electron-impact cracking of MoCl₂Br gas to MoCl₂⁺ + Br + 2e⁻ by ωB97M-V//ωB97X-D3(BJ) (remark: not checked against measurements) -> thermochemical threshold energy at 0 K 11.92 eV
Si4O5N2 on Si(001), Si dangling bond (backed by three Si, a centre of the Pb family) near the interface, 0.9 Å into the Si from interface 1, total charge 0, reaction: Si-H + H′2 → Si-H′ + HH′ by RPBE (remark: one path at one site in one model; the same calculation in HSE06 missed its lab check) -> energy of the initial state relative to the neutral passivated site alone and H2 in the gas 0.90 eV, energy of the transition state relative to the neutral passivated site alone and H2 in the gas 2.74 eV, energy of the final state relative to the neutral passivated site alone and H2 in the gas 0.92 eV